Computed values

polar orthorhombic HfO2 (space group 29) with cation-site Zn at 9.38% and compensating O vacancies on 4.69% of the O sublattice, 0 GPa, Hf29Zn3O61 quasirandom supercell, single configuration, single domain, 1-axis on the long axis, 3-axis on the polarization vector as defined from cubic fluorite by r2SCAN+rVV10 (remark: not checked against measurements) -> piezoelectric coefficient e33 -0.99 C/m2, piezoelectric coefficient e31 -0.36 C/m2, piezoelectric coefficient e32 -0.99 C/m2, piezoelectric coefficient e15 0.14 C/m2, piezoelectric coefficient e24 0.75 C/m2
wurtzite GaN with 8.33% Mg and 8.33% Hf on the cation sublattice, (0001) growth plane, 0% biaxial strain, one quasi-random Ga40Mg4Hf4N48 simulation cell, free of domain walls by PBEsol (remark: not checked against measurements) -> piezoelectric coefficient e33 1.23 C/m2, piezoelectric coefficient e31 -0.49 C/m2, piezoelectric coefficient e15 -0.29 C/m2, clamped-film piezoelectric coefficient e31,f -0.90 C/m2
wurtzite AlN with 16.7% Mg and 16.7% Zr on the cation sublattice, (0001) growth plane, 0% biaxial strain, one quasi-random Al32Mg8Zr8N48 simulation cell, free of domain walls by r2SCAN+rVV10 (remark: not checked against measurements) -> piezoelectric coefficient e33 2.37 C/m2, piezoelectric coefficient e31 -0.70 C/m2, piezoelectric coefficient e15 -0.31 C/m2, clamped-film piezoelectric coefficient e31,f -1.93 C/m2
wurtzite GaN containing 50 at.% scandium relative to total cations, (0001) growth plane, -3% biaxial strain, one quasi-random Ga24Sc24N48 simulation cell, free of domain walls by PBEsol (remark: not checked against measurements) -> piezoelectric coefficient e33 1.33 C/m2, piezoelectric coefficient e31 -0.65 C/m2, piezoelectric coefficient e15 -0.37 C/m2, clamped-film piezoelectric coefficient e31,f -1.44 C/m2
polar orthorhombic (Pca21) ZrO2 with N on 1.56% of the anion sites and F on 1.56% of the anion sites, zero stress, Zr32O62NF supercell, single domain, axis 1 ∥ long axis, axis 3 ∥ P (fluorite reference) by r2SCAN+rVV10 (remark: not checked against measurements) -> piezoelectric coefficient e33 -1.50 C/m2, piezoelectric coefficient e31 -1.60 C/m2, piezoelectric coefficient e32 -1.82 C/m2, piezoelectric coefficient e15 -0.26 C/m2, piezoelectric coefficient e24 0.70 C/m2
wurtzite AlN with 16.7% Mg and 16.7% Ti on the cation sublattice, (0001) growth plane, -1% biaxial strain, one quasi-random Al32Mg8Ti8N48 simulation cell, free of domain walls by r2SCAN+rVV10 (remark: not checked against measurements) -> piezoelectric coefficient e33 1.60 C/m2, piezoelectric coefficient e31 -0.64 C/m2, piezoelectric coefficient e15 -0.30 C/m2, clamped-film piezoelectric coefficient e31,f -1.31 C/m2
Hf0.5Zr0.5O2 (Pca2₁) doped with Ti at 6.25% of the cation sublattice, (111)-oriented film, ε = 0% (biaxial), one Hf15Zr15Ti2O64 special quasirandom structure, monodomain, x1 along the long cell axis, x3 along P referenced to fluorite by r2SCAN+rVV10 (remark: not checked against measurements) -> piezoelectric coefficient e33 -1.82 C/m2, piezoelectric coefficient e31 -2.44 C/m2, piezoelectric coefficient e32 -2.07 C/m2, piezoelectric coefficient e15 -0.43 C/m2, piezoelectric coefficient e24 0.68 C/m2
wurtzite Al0.83Sc0.17N containing 12.5 at.% lanthanum relative to total cations, fully relaxed, single Al34Sc8La6N48 SQS, single domain by HSE06 (remark: not checked against measurements) -> piezoelectric coefficient e33 2.08 C/m2, piezoelectric coefficient e31 -0.62 C/m2, piezoelectric coefficient e15 -0.45 C/m2, clamped-film piezoelectric coefficient e31,f -1.63 C/m2